First-principles data

Compound & Space group & Case & Theory & Remark & Result \\
\hline
surface reaction CH$_3$CH$_2$C(O)CHCHCHCH(ads) + O(ads) → CH$_3$CH$_2$C(O)CHCHCHC(ads) + OH(ads) on Ru(0001) & - & - & optB88-vdW//rev-vdW-DF2 & the same calculation in rev-vdW-DF2 missed its lab check & E$_{act}$ vs. separately adsorbed reactants 1.52 eV \\
amorphous-phase InGaZnO$_4$ & - & O vacancy (charge +1; the missing O was bonded to 2 In and 1 Ga; nearest metals Ga at 1.9 Å, In at 2.1 Å, In at 3.0 Å, Ga at 3.7 Å and Ga at 3.7 Å) & HSE06 on r²SCAN geometries & not checked against measurements; a learned potential made the glass; it may ionize in a larger cell; this form is never the stable one in HSE06 & standard deviation of the full EPR spectrum due to In, Ga and H hyperfine splittings 111.8 mT; standard deviation of the full EPR spectrum due to In, Ga and H hyperfine splittings excluding the largest-contributing nucleus 75.2 mT; spin participation ratio (as a fraction of a cell of about 170 atoms) 0.036 \\
α-quartz SiO2 & P3221 & Hf on Si's site next to a vacancy of O, net spin 0 μB at charge +2 and 1 μB at charge +1, in a metastable form at charge +1 & DFT-r2SCAN & it has rearranged away from the named sites; one charge is never the lowest (negative U); an unsure charge correction; this method missed its lab check & (2+/+) defect level above the top of the valence band 3.75 eV; (2+/+) defect level below the bottom of the conduction band 2.86 eV \\